## barium nickel gallium oxide (BaNi2Ga2O7) (space group No. 15)
PBE+U results
cell length a: 13.80 Å
b-axis length: 9.463 Å
unit-cell edge length c: 5.832 Å
angle β between the conventional lattice vectors a and c: 104.8 deg